First-principles data

SnGe2Si2 [Cm], +1.5% biaxial strain in the (001) plane, other dimensions held
functional: GGA-PBEsol
E(ε) − E(0): 5.230 meV atom⁻¹
mean in-plane stress σ∥ (positive = tensile): 2.370 GPa

WMoS2Te2 [P-6m2], +1.6% isotropic strain within the (10-10) plane
functional: rev-vdW-DF2
E(ε) − E(0): 3.298 meV atom⁻¹
mean in-plane stress σ∥ (positive = tensile): 1.553 GPa

Mg2ZnO3 [P-3m1], +2.4% isotropic strain within the (0001) plane
functional: r²SCAN
E(ε) − E(0): 12.82 meV atom⁻¹
mean in-plane stress σ∥ (positive = tensile): 8.694 GPa

1T-hafnium disulfide [P-3m1], strained +3.38% in shear between [1-100] and [11-20]
functional: PBE+D3(BJ)
E(ε) − E(0): 4.601 meV atom⁻¹
τ: 2.027 GPa

W2MoS3Se3, sheet, uniaxial strain of +2.4% in the sheet plane, transverse to the shortest primitive vector, no Poisson relaxation
functional: GFN1-xTB (tight binding)
E(ε) − E(0): 5.298 meV atom⁻¹
uniaxial membrane stress (negative in compression): 2.228 N/m

LiC [Immm], -2% isotropic strain within the (001) plane
functional: GGA-PBE
E(ε) − E(0): 3.737 meV atom⁻¹
mean in-plane stress σ∥ (positive = tensile): -2.626 GPa

hcp lithium, uniaxial [11-20] strain of -2%
functional: MEAM (force field)
E(ε) − E(0): 0.402 meV atom⁻¹
uniaxial stress (tension positive): -0.317 GPa

SiSn [Imm2], +2.4% biaxial strain in the (001) plane
functional: GFN1-xTB (tight binding)
E(ε) − E(0): 7.423 meV atom⁻¹
mean in-plane stress σ∥ (positive = tensile): 1.820 GPa

rhombohedral bismuth [R-3m], strained +1.5% in shear between [0001] and [11-20]
functional: GGA-PBE
E(ε) − E(0): 0.194 meV atom⁻¹
τ: 0.125 GPa

fct iron platinum, +1.6% isotropic strain within the (001) plane
functional: MEAM (force field)
E(ε) − E(0): 3.846 meV atom⁻¹
mean in-plane stress σ∥ (positive = tensile): 2.810 GPa

Ga2TiO5 [C2/c], -0.8% uniaxial strain along [010]
functional: PET-MAD-S 1.6 (machine-learned potential)
E(ε) − E(0): 0.566 meV atom⁻¹
uniaxial stress (tension positive): -2.151 GPa

Li2GeS3 [Cc], +2.25% shear strain between [001] and [010]
functional: PBE+D3(BJ)
remark: doubtful: it includes the strain energy of another functional's geometry
E(ε) − E(0): 0.732 meV atom⁻¹

KLaRu2O6 [P4/mmm], -2% isotropic strain within the (100) plane
functional: SevenNet-l3i5 (machine-learned potential)
E(ε) − E(0): 9.868 meV atom⁻¹
mean in-plane stress σ∥ (positive = tensile): -6.237 GPa

BaGe [Cmcm], -2% uniaxial strain along [100]
functional: PET-MAD-S 1.6 (machine-learned potential)
E(ε) − E(0): 2.859 meV atom⁻¹
uniaxial stress (tension positive): -1.298 GPa

In4PAs2Sb [Pmm2], +2.4% biaxial strain in the (001) plane, other dimensions held
functional: LDA
E(ε) − E(0): 12.30 meV atom⁻¹
mean in-plane stress σ∥ (positive = tensile): 2.745 GPa

ordered Ga0.5Al0.5N [R3m], +1% isotropic strain within the (11-20) plane
functional: PET-MAD-S 1.6 (machine-learned potential)
E(ε) − E(0): 3.011 meV atom⁻¹
mean in-plane stress σ∥ (positive = tensile): 4.366 GPa